Simulation summary

| compound | system | theory | remark | result |
|---|---|---|---|---|
| amorphous 3:2:1 indium-gallium-zinc oxide | O atom (of a hydroxyl; neighbours Ga at 1.90 Å (which has 4 O), Zn at 2.00 Å (5 O); H at 1.000 Å; 1.0 Å from the defect) at interstitial H (charge +1; as a hydroxyl; nearest metals Ga at 2.2 Å, Ga at 2.4 Å, Zn at 2.5 Å, In at 3.0 Å and In at 3.0 Å), convolved with a 1 eV broadening function, energies calibrated on the observed peak of ZnO | r2SCAN with a full core hole | not checked against measurements; a learned potential made the glass | cross-section at the top of the only O K-edge NEXAFS peak 1.83 Mb |
| aqueous Si-Si cleavage reaction between HF and the SiH2(SiH3)-SiH3 cluster model of silicon | explicit solvation by 6 further H2O, 1 mol dm⁻³ etchant, by an associative mechanism | r2SCAN-D4/SMD//B3LYP-D4 | this method missed its lab check | ΔG‡ at 25 °C (maximum rise in G from the reactants or any prior minimum) 105.5 kJ/mol; log10(k_Eyring/s⁻¹) per bond at 25 °C with 1 mol/L etchant -5.7 |
| dissociation of adsorbed CH3C(CH2)CH3 into adsorbed CH3C(CH2)CH2 and H on the Hf/N-terminated HfN(100) surface | - | rev-vdW-DF2 | not checked against measurements | ΔE of reaction with adsorbates at infinite separation -0.68 eV |
| an extra Co atom in amorphous Hf2Si2O5N2 | charge -1, Fermi level at mid-gap, mean over cells' lowest sites | DD-PBE0 on r2SCAN geometries | not checked against measurements; a learned potential made the glass | E_sol (ref. free Co atom) -0.32 eV |
| fluorinated monoclinic HfO2(-111), with 18.3 F per nm² | one impact of a neutral 25 eV Ne atom, incident along the normal, aimed at a point 0.1 Å from the highest Hf atom, on a line that passes 0.54 Å from F 1.8 Å above the top and 0.10 Å from Hf at the top, slab at 0 K, at the moment of the greatest force on the projectile | r2SCAN+rVV10 on r2SCAN geometries | not checked against measurements; one trajectory, not a mean | potential energy referenced to the undisturbed surface and a distant projectile 10.55 eV |
| monoclinic gallium sesquioxide | As(i) center, q = +5, without scattering by free carriers, defect density 1e20 cm^-3, b < c < a setting | PBEsol (partly with r2SCAN force constants) + T-matrix and Boltzmann transport | the same calculation in r2SCAN missed its lab check on dopants that give free carriers; the defect's scattering is probably a little low | κ_ph (∥ a, 300 K) 8.38 W m-1 K-1; b-axis lattice thermal conductivity κ_lat at 300 K 12.1 W m-1 K-1; lattice thermal conductivity perpendicular to the ab plane at 300 K 10.5 W m-1 K-1 |
| amorphous In-Ga-Zn oxide (In:Ga:Zn = 5:1:6) | In atom (bonded to 5 O; 2.58 Å from the defect) at interstitial H (charge -1; as H on metal; nearest metals Zn at 1.6 Å, In at 2.6 Å, Zn at 2.7 Å, Ga at 3.1 Å and Zn at 3.1 Å) | LAK on r2SCAN geometries | such values missed their lab check, which had only other elements; a learned potential made the glass; usually not the lowest form at this charge; includes a lasting rearrangement of the glass | ¹¹⁵In quadrupole coupling C_Q (eQV_zz/h) 140 MHz |
| a Si vacancy near the interface of ZrO2/SiO2 on Si(001) | 7.2 Å into the Si from interface 1, the upper (001) face of Si against SiO2, at a site bonded to 4 Si | HSE06 | one site in one model | M_tot (spin) for charge state +2 0.00 μB; shortest Si-Si distance across the vacancy in charge state +2 3.73 Å |